First-principles data

aqueous Si(GeH3)(OH)2-GeH3 + OH⁻ reaction (Si–Ge cleavage, SiGe cluster model), no further explicit waters, etchant at 1 mol/L, associative path by LC-ωPBE-D3(BJ)/SMD//B3LYP-D4 (remark: this method missed its lab check; with so few waters the separated reactants lie too high, so the etchant seems too reactive) → Gibbs free energy of the reactant complex relative to the separated reactants at 25 °C -51.2 kJ/mol, ΔG_TS1 referenced to the separate reactants (Si–O bond making and H transfer, T = 25 °C) 6.7 kJ/mol, G(first intermediate, adduct) − G(separated reactants) at 25 °C -41.3 kJ/mol, free energy of intermediate 2, with the bond cleaved and a new group on the centre, relative to the isolated reactants at 25 °C -72.2 kJ/mol, Gibbs free energy change at 25 °C from the isolated reactants to the third transition state (transfer of hydrogen) -62.3 kJ/mol, relative Gibbs energy of the post-reaction complex (25 °C, separated reactants as zero) -127.0 kJ/mol